ScZr2Ru4Al [R-3m] by r²SCAN → DOS at the Fermi level 0.46 per eV per atom
La₂Rh₄CuGa₃ [P4̄m2] by r²SCAN → DOS at the Fermi level 0.46 per eV per atom
NiPd₂Zn₄ [I4/mmm] by r²SCAN → DOS at the Fermi level 0.36 per eV per atom
Y₂FePdC [P4/mmm] by r²SCAN → DOS at the Fermi level 0.58 per eV per atom
Cr₃NiB₂ [Fmm2] by r²SCAN → DOS at the Fermi level 0.42 per eV per atom
Mg₄RhGa [C2/c] by r²SCAN → DOS at the Fermi level 0.39 per eV per atom
Mn₃TeS₈ [R3̄m] by r²SCAN+rVV10 → DOS at the Fermi level 0.23 per eV per atom
Sc₂HfZrAs₄ [P2/m] by r²SCAN → DOS at the Fermi level 0.42 per eV per atom
Pt₆Cu₂B [Fm3̄m] by r²SCAN → DOS at the Fermi level 0.78 per eV per atom
Ba₄RhI₄ [C2/m] by r²SCAN+rVV10 → DOS at the Fermi level 0.32 per eV per atom
Y₂Pd₃AgSi₄ [P4̄m2] by r²SCAN → DOS at the Fermi level 0.33 per eV per atom
WRh₆Sb [P4/mmm] by r²SCAN → DOS at the Fermi level 0.44 per eV per atom
ScPdZn [P6̄2m] by r²SCAN → DOS at the Fermi level 0.77 per eV per atom
SrPd₂Au₄ [I4/mmm] by r²SCAN → DOS at the Fermi level 0.33 per eV per atom
Ni₈Pt₂Sn [C2/m] by r²SCAN → DOS at the Fermi level 1.13 per eV per atom
Nb₃Te₂ [P2₁/m] by r²SCAN → DOS at the Fermi level 0.54 per eV per atom
Cs4NaAu3 [Pmm2] by r²SCAN → DOS at the Fermi level 0.26 per eV per atom
KBeCrTe₃ [Cmcm] by r²SCAN+rVV10 → DOS at the Fermi level 0.14 per eV per atom
Ti₆SnBi₂ [P6̄2m] by r²SCAN → DOS at the Fermi level 0.38 per eV per atom
Ni6AuZnN2 [Fm-3m] by r²SCAN → DOS at the Fermi level 0.82 per eV per atom
Li₂Pt [P6/mmm] by r²SCAN → DOS at the Fermi level 0.22 per eV per atom
Ba₄Bi₂N [I4/mmm] by r²SCAN+rVV10 → DOS at the Fermi level 0.45 per eV per atom
AgCuS4 [P2/c] by r²SCAN → DOS at the Fermi level 0.047 per eV per atom
Zr₆RhZn [R3̄] by r²SCAN → DOS at the Fermi level 1.09 per eV per atom